Calculated properties

PBE run on HfZr2N3(110) surface in #139, film thickness 4.5 Å finished: vacuum work function = 1.78 eV
LDA run on Hf3Ru3BiAsP in #174 finished: volume per atom = 16.4 Å³ per atom
HSE06@PBE run on GaTaO4(010) surface in #26, film thickness 15.0 Å finished: ionization potential = 8.84 eV
r2SCAN run on Cd2Zn2S3Se in P3m1, neutral Cd vacancy (site 1 of 2), 32-atom cell finished: average outward breathing displacement of the defect's nearest neighbours = -0.097 angstrom, maximum host-atom displacement Δr_max = 0.150 angstrom
PBEsol run on Sr2LaRuO6 in R-3 (remark: not the ground state) finished: theoretical width of the largest electronic gap close to EF = 0.243 eV, theoretical energy separation between the highest filled and lowest empty states = 0.243 eV
LAK run on MgSnN2(11-20) surface in #156, film thickness 3.4 Å finished: CBM depth below vacuum = 4.17 eV
LDA run on ordered Sn0.25Ge0.75(11-20) surface in #160, H-terminated 6.3 Å slab finished: theoretical electronic band gap = 1.03 eV
r2SCAN run on galena (PbS) in Fm-3m finished: cell parameter a = 5.973 angstrom; vs expt.: a = 5.92 Å (NaCl type, 298 K)
SevenNet-l3i5 (machine-learned potential) run on NaLiCu2O4 in #2 finished: volume per atom = 11.0 Å³ per atom
PBE run on wurtzite GaP in P63mc, (10-10) surface, 10.1 Å film finished: ionization potential = 5.25 eV; vs expt.: GaP (F-43m): ionisation energy 6.01 eV
PBEsol run on RuMo3Si8 in #65, neutral vacant Si site (next to 3 Mo, 1 Ru and 4 Si), 24-atom supercell, referenced to the pure elements finished: formation enthalpy = 1.79 eV
PBE+D3(BJ) run on ordered MgI1.25Br0.75 in #8, free-standing 2D crystal, 1-layer-thick film finished: cleavage energy = 0.20 J/m2
LDA run on RhCu3 in #65 (remark: doubtful: it includes the strain energy of another functional's geometry) finished: formation energy = 0.05 eV atom⁻¹
vdW-DF run on WC-type NbN in P-6m2, (11-20) surface, 8.9 Å film finished: density of states N(E) averaged over approximately EF ± 0.2 eV = 0.572 states/eV per atom
PBE+D3(BJ) run on MoReS4 in #8 finished: formation energy = -0.71 eV atom⁻¹
PBEsol run on CoAgGe2 in #26 finished: D_calc = 8.561 g cm⁻³, mean nearest-neighbour distance = 2.400 angstrom, cell parameter a = 3.478 angstrom, unit cell dimension b = 6.296 angstrom, c-axis length = 5.529 angstrom, avg. distance from Ge to its 2 NNs = 2.358 angstrom
PBEsol run on AgCu2 in P-3m1 finished: density of states N(E) averaged over approximately EF ± 0.2 eV = 0.291 states/eV per atom, average band velocity magnitude at EF = 11.12 10⁵ m/s
PBEsol run on Hf2ZrMoC4 in #12 (remark: doubtful: it includes the strain energy of another functional's geometry) finished: formation energy = -0.79 eV atom⁻¹
PBE run on Na2LiGa3S3Se3(10-10) surface in #157, film thickness 16.7 Å (remark: doubtful: the cells may differ in a second way, such as a distortion that only some of them made, so their differences needn't come from the stated change) finished: theoretical electronic band gap = 1.76 eV
TPSS run on NbMoSSe3 in #156, neutral Mo-on-Se antisite defect (site 3 of 3), cell size N_atoms = 24 finished: density of states N(E) averaged over approximately EF ± 0.4 eV = 0.282 states/eV per atom
MACE-MPA-0+D3(BJ) (machine-learned potential) run on In2ScAlO6 in #187, neutral vacant Sc site, 40-atom supercell, referenced to the pure elements finished: formation enthalpy = 12.41 eV
PBEsol run on BaIn2Al2 in Imm2, (010) surface, 7.1 Å film finished: mean nearest-neighbour distance = 2.920 angstrom, slab thickness between the outermost nuclei = 5.256 angstrom, smallest interatomic separation = 2.696 angstrom
PBEsol run on BAs, O on the As site in a sheet, 1-in-16 replacement finished: cell parameter a = 3.309 angstrom, thickness excluding van der Waals radii = 0.000 angstrom, ⟨dNN⟩ (dopant site, 3-fold coordination) = 1.569 angstrom, relative change in area per atom = -3.149 %
PBE run on NiAs-type CrTe(10-10) surface, film thickness 10.5 Å finished: total magnetic moment per atom = 1.86 μB per atom
rev-vdW-DF2 run on Mn2P2S3Te3 in Cm finished: formation energy = -0.17 eV atom⁻¹
PBE run on Cu2InAlO4 in #164, neutral vacant Cu site, cell size N_atoms = 32 finished: theoretical width of the largest electronic gap close to EF = 1.066 eV, theoretical energy separation between the highest filled and lowest empty states = 0.000 eV
PBEsol run on ordered Cd0.2Zn0.8S(11-20) surface in #160, film thickness 5.8 Å finished: CBM depth below vacuum = 3.70 eV
rev-vdW-DF2 run on α-GeS, free-standing 2D crystal, 1-layer-thick film finished: mean nearest-neighbour distance = 2.415 angstrom, thickness excluding van der Waals radii = 2.592 angstrom, cell parameter a = 3.671 angstrom, unit cell dimension b = 4.330 angstrom
PBEsol run on WGeSi(110) surface in #107, film thickness 11.5 Å finished: surface energy σ = 2.26 J/m2
r2SCAN run on MgSiTe3 in R3m (remark: doubtful: it includes the strain energy of another functional's geometry) finished: formation energy = -0.22 eV atom⁻¹
PBE run on TiTaAlC in P63mc, (11-20) surface, 7.7 Å film finished: surface energy σ = 2.71 J/m2
LAK run on ordered GaSb0.75P0.25 in #215 finished: density of states N(E) averaged over approximately EF ± 0.4 eV = 0.015 states/eV per atom